Simulation summary

ωB97M-V//PBE0-D3(BJ) gives the gas-phase reaction NbH3Cp2 → NbHCp2 + H2 (remark: not checked against measurements) an enthalpy of reaction at 298 K of 83.9 kJ mol⁻¹.
r2SCAN-D4//PBE0-D3(BJ) gives the gas-phase reaction dmbd → CH3C(CH2)C(CH2)CH2 + H (dmbd: 2,3-dimethylbutadiene) (remark: not checked against measurements) an enthalpy of reaction at 298 K of 355.7 kJ mol⁻¹.
PBE0-D3(BJ)//ωB97X-D3(BJ) predicts that the ligand-exchange pathway from In(CH3)3 + AlI3 to In(CH3)2I + Al(CH3)I2 in the gas phase (remark: not checked against measurements) has a ΔH_rxn at 298 K of -54.9 kJ mol⁻¹.
PBE0-D3(BJ) predicts that the gas-phase reaction SnCl3(OEt) → SnCl3(OH) + C2H4 (remark: not checked against measurements) has an enthalpy of reaction at 298 K of 71.6 kJ mol⁻¹ and an entropy change of the reaction at 298 K and 1 bar of 171 J/(mol K).
PBE0-D3(BJ)//ωB97X-D3(BJ) predicts that the homogeneous gas-phase protolytic reaction between Pt(CH2CHCH2)2 and HCOOH producing Pt(CH2CHCH2)(HCOO) and CH3CHCH2 (remark: the same calculation in ωB97M-V missed its lab check on transition metals' reaction enthalpies) has a ΔH_rxn at 298 K of 4.5 kJ mol⁻¹.
ωB97M-V//PBE0-D3(BJ) in PySCF gives the gas-phase reaction SeH(OiPr) → SeH(OH) + propene (remark: not checked against measurements) an enthalpy of reaction at 298 K of 72.7 kJ mol⁻¹.
ωB97M-V//PBE0-D3(BJ) predicts that the gas-phase reaction CH3C(CH2)NC(CH3)NC(CH3)CH3 → CH3C(CH3)NC(CH3)NH + CH2CCH2 (remark: not checked against measurements) has an enthalpy of reaction at 298 K of 139.1 kJ mol⁻¹.
CCSD(T)//PBE0-D3(BJ) predicts that the gas-phase reaction Hf(MeCp)2Me(OMe) + H2O → Hf(MeCp)2(OH)(OMe) + CH4 (remark: not checked against measurements) has an enthalpy of reaction at 298 K of -146.7 kJ mol⁻¹.
ωB97M-V//PBE0-D3(BJ) gives the gas-phase reaction CH3N(CH3)CHO → HN(CH3)2 + CO (remark: not checked against measurements) an enthalpy of reaction at 298 K of 68.2 kJ mol⁻¹.
PBE0-D3(BJ) predicts that the gas-phase reaction La(OMe)3 + H2O → La(OH)(OMe)2 + MeOH (remark: not checked against measurements) has an enthalpy of reaction at 298 K of 7.5 kJ mol⁻¹ and an entropy change of the reaction at 298 K and 1 bar of 18 J/(mol K).
ωB97M(2)//PBE0-D3(BJ) gives the gas-phase reaction Zn(iPr-amd)2 + H2O → Zn(OH)(iPr-amd) + HiPr-amd (iPr-amd: N,N'-diisopropylacetamidinato) (remark: not checked against measurements) an enthalpy of reaction at 298 K of 53.0 kJ mol⁻¹.
PBE0-D3(BJ)//ωB97X-D3(BJ) gives the gas-phase reaction Ni(tmeda)Cl2 + BH3 → NiH(tmeda)Cl + BH2Cl (tmeda: tetramethylethylenediamine) (remark: not checked against measurements; a ground state's spin is unsure) a ΔH_rxn at 298 K of 66.9 kJ mol⁻¹.
PW6B95-D3(BJ)//ωB97X-D3(BJ) predicts that the ligand-exchange pathway from AlH(CH3)2 + AlI3 to Al(CH3)2I + AlHI2 in the gas phase (remark: not checked against measurements) has a ΔH_rxn at 298 K of -19.6 kJ mol⁻¹.
r2SCAN-D4//ωB97X-D3(BJ) gives the gas-phase ligand exchange ReCl5 + AlH3 → ReHCl4 + AlH2Cl (remark: not checked against measurements; strong spin-orbit coupling is left out) a ΔH_rxn at 298 K of -97.5 kJ mol⁻¹.
ωB97M-V//PBE0-D3(BJ) predicts that the gas-phase reaction TiH(OiPr)3 → Ti(OiPr)2 + iPrOH (remark: not checked against measurements; unsure, as CCSD(T) disagrees) has an enthalpy of reaction at 298 K of 265.7 kJ mol⁻¹, a reaction free energy at 298 K and 1 bar of 208 kJ mol⁻¹, a reaction free energy at 500 K and 1 bar of 165 kJ mol⁻¹ and a reaction free energy at 700 K and 1 bar of 123 kJ mol⁻¹.
ωB97M(2)//PBE0-D3(BJ) gives the gas-phase reaction Sn(hmds)2 + H2O → Sn(hmds)(OH) + SiMe3(NHSiMe3) (hmds: bis(trimethylsilyl)amido) (remark: not checked against measurements) an enthalpy of reaction at 298 K of -31.7 kJ mol⁻¹.
RPBE//PBE0-D3(BJ) predicts that the gas-phase reaction SiBr(CH3)3 → Si(CH2)(CH3)2 + HBr (remark: not checked against measurements) has an enthalpy of reaction at 298 K of 283.2 kJ mol⁻¹.
ωB97M-V//ωB97X-D3(BJ) gives the homogeneous gas-phase protolytic reaction between SnCl2 and HCOOH producing Sn(HCOO)Cl and HCl a ΔH_rxn at 298 K of -2.4 kJ mol⁻¹, a reaction Gibbs energy Δ_rG at 100 °C and 1 bar of 6.9 kJ mol⁻¹, a reaction Gibbs energy Δ_rG at 200 °C and 1 bar of 9.2 kJ mol⁻¹, a reaction Gibbs energy Δ_rG at 300 °C and 1 bar of 11.4 kJ mol⁻¹ and a reaction Gibbs energy Δ_rG at 400 °C and 1 bar of 13.4 kJ mol⁻¹.
ωB97M(2)//PBE0-D3(BJ) predicts that the gas-phase reaction MoCl6 + NH3 → MoCl5(NH2) + HCl (remark: not checked against measurements) has an enthalpy of reaction at 298 K of -13.0 kJ mol⁻¹.
ωB97M-V//ωB97X-D3(BJ) gives the gas-phase ligand exchange NbI5 + AlH3 → NbHI4 + AlH2I (remark: not checked against measurements) a ΔH_rxn at 298 K of -81.9 kJ mol⁻¹, a reaction Gibbs energy Δ_rG at 100 °C and 1 bar of -91.6 kJ mol⁻¹, a reaction Gibbs energy Δ_rG at 200 °C and 1 bar of -94.6 kJ mol⁻¹, a reaction Gibbs energy Δ_rG at 300 °C and 1 bar of -97.6 kJ mol⁻¹ and a reaction Gibbs energy Δ_rG at 400 °C and 1 bar of -100.7 kJ mol⁻¹.
ωB97M-V//PBE0-D3(BJ) in PySCF predicts that the gas-phase reaction CHCOH → CHCO + H has an enthalpy of reaction at 298 K of 294.2 kJ mol⁻¹.
ωB97M-V//PBE0-D3(BJ) gives the gas-phase reaction cyclo[CH(SiCl3)CHCHCHCH] → Cp + SiCl3 (remark: not checked against measurements) an enthalpy of reaction at 298 K of 320.4 kJ mol⁻¹.
ωB97M-V//PBE0-D3(BJ) predicts that the gas-phase reaction Y(OEt)3 → YH(OEt)2 + MeCHO (remark: not checked against measurements) has an enthalpy of reaction at 298 K of 237.8 kJ mol⁻¹, a reaction free energy at 298 K and 1 bar of 188 kJ mol⁻¹, a reaction free energy at 500 K and 1 bar of 151 kJ mol⁻¹ and a reaction free energy at 700 K and 1 bar of 113 kJ mol⁻¹.
r2SCAN-D4//ωB97X-D3(BJ) gives the ligand-exchange pathway from WBr5 + Si2H6 to WHBr4 + SiH3SiH2Br in the gas phase (remark: not checked against measurements; strong spin-orbit coupling is left out) a ΔH_rxn at 298 K of -3.5 kJ mol⁻¹.
r2SCAN-D4//ωB97X-D3(BJ) gives the gas-phase protolysis Ir(MeCp)(cod) + HCOOH → Ir(HCOO)(cod) + MeCpH (MeCpH: 1-methylcyclopentadiene, cod: 1,5-cyclooctadiene) (remark: the same calculation in ωB97M-V missed its lab check on transition metals' reaction enthalpies) a ΔH_rxn at 298 K of 72.3 kJ mol⁻¹.
r2SCAN-D4//ωB97X-D3(BJ) gives the gas-phase protolysis Ru(EtCp)(dmpd) + HI → Ru(EtCp)I + Hdmpd (Hdmpd: 2,4-dimethyl-1,3-pentadiene, dmpd: 2,4-dimethylpentadienyl) (remark: the same calculation in ωB97M-V missed its lab check on transition metals' reaction enthalpies) a ΔH_rxn at 298 K of 90.0 kJ mol⁻¹.
PW6B95-D3(BJ)//ωB97X-D3(BJ) predicts that the ligand-exchange pathway from SiHCl3 + SiH2I2 to SiHCl2I + SiH2ClI in the gas phase (remark: not checked against measurements) has a ΔH_rxn at 298 K of 6.0 kJ mol⁻¹.
PW6B95-D3(BJ)//ωB97X-D3(BJ) predicts that the gas-phase abstraction WH2Cp2 + Cl → WHCp2 + HCl (remark: the same calculation in ωB97M-V missed its lab check on transition metals' reaction enthalpies; strong spin-orbit coupling is left out) has a ΔH_rxn at 298 K of -123.5 kJ mol⁻¹.
r2SCAN+rVV10//PBE0-D3(BJ) gives the gas-phase reaction C2H6 → C2H5 + H (remark: not checked against measurements) an enthalpy of reaction at 298 K of 399.4 kJ mol⁻¹.
r2SCAN-D4//PBE0-D3(BJ) predicts that the gas-phase reaction TiCl4 + H2S → TiCl3(SH) + HCl (remark: not checked against measurements) has an enthalpy of reaction at 298 K of 54.2 kJ mol⁻¹.
r2SCAN-D4//PBE0-D3(BJ) gives the gas-phase reaction Al(iPr-amd)I2 → Al(CH3CH(CH3)NC(CH3)NCHCH3)I2 + CH3 (iPr-amd: N,N'-diisopropylacetamidinate) (remark: not checked against measurements) an enthalpy of reaction at 298 K of 286.4 kJ mol⁻¹.
PBE0-D3(BJ)//ωB97X-D3(BJ) gives the gas-phase reaction RuO4 + SiH(OSiH3)3 → RuO2(OSi(OSiH3)3)(OH) (second reactant: a molecular model of a hydride; surface modeled: silica) (remark: not checked against measurements) a ΔH_rxn at 298 K of -345.0 kJ mol⁻¹.